Li2 Mg1 in Cmcm, (100)-oriented surface, 4.9 Å thick film
functional: PBEsol
remark: doubtful: it includes the strain energy of another functional's geometry
surface energy: 0.5 J/m²

N3 Nb2 Si1 in P-3m1, (10-10)-oriented surface, 7.4 Å thick film
functional: PET-OMAD-S (machine-learned potential)
surface energy: 1.5 J/m²

As1 B2 Sb1 in R3m, (11-20)-oriented surface, 3.5 Å thick film
functional: PET-MAD-S 1.6 (machine-learned potential)
surface energy: 1.0 J/m²

ZrO2 in Pca21, (100) surface, 7.9 Å film
functional: PBE
remark: doubtful: it includes the strain energy of another functional's geometry
surface energy: 1.1 J/m²
expt.: ZrO2 (monoclinic, P21/c): mean surface energy 3.4 J/m² (surface enthalpy, anhydrous surface, averaged over facets, calorimetry on nanoparticles)

In3Ga2P3As2 in Imm2, (100) surface, 6.2 Å film
functional: PBE
surface energy: 0.6 J/m²

YHg in Pm-3m, (110) surface, 7.8 Å film
functional: optB88-vdW
remark: doubtful: it includes the strain energy of another functional's geometry
surface energy: 1.0 J/m²

Al1 As3 B1 In1 in P3m1, (11-20)-oriented surface, 5.9 Å thick film
functional: PBE
surface energy: 0.2 J/m²

Cu1 Fe1 Mg1 Mo1 in P4mm, (110)-oriented surface, 3.7 Å thick film
functional: PET-OMat-S (machine-learned potential)
surface energy: 1.4 J/m²